First-principles data

A sheet of Mo2S3Se in Pm (2 layers) was studied in r2SCAN+D3(BJ), where its average distance from each atom to its closest neighbor equals 2.419 Å, its geometric thickness (center to center of the outermost atoms) equals 9.554 Å and its average spacing between adjacent layers equals 6.295 Å.
Within GGA-PBEsol, the (110) surface plane of rock-salt TlBr (13.9 Å film) is found to have an average distance from each atom to its closest neighbor of 3.132 Å, a separation of the film's two opposite outermost atomic planes of 11.62 Å and a shortest interatomic contact of 3.100 Å.
Within GGA-PBE, the (11-20) surface plane of GaInNAs in No. 156 (5.6 Å film) is found to have an average distance from each atom to its closest neighbor of 2.172 Å, a separation of the film's two opposite outermost atomic planes of 4.787 Å and a shortest interatomic contact of 1.913 Å.
The (100) surface of NbWO4 in Cmmm (6.9 Å film) was studied in LDA, where its average distance from each atom to its closest neighbor equals 1.932 Å, its separation of the film's two opposite outermost atomic planes equals 6.842 Å and its shortest interatomic contact equals 1.859 Å.